DFT results

rock salt gallium telluride (001) surface, film thickness 11.6 Å | DFT (r2SCAN) | specific surface energy: 0.17 J/m2
Fe3PdPt3Ni2 (Cm) | EAM (force field) | speed of sound (shear waves, polycrystal): 1.762 km s⁻¹ | θD^el: 255.2 K
tetragonal FeRh4ZnIn2 (No. 123) | SOGGA | DOS near EF (about ±0.4 eV): 0.455 states/eV per atom | spin polarization near the Fermi level: -43.91 % | largest on-site spin moment: 3.235 μ_B
tetragonal AgZnTe2 (110) surface (No. 122), film thickness 6.6 Å | DFT (PBEsol) | specific surface energy: 0.39 J/m2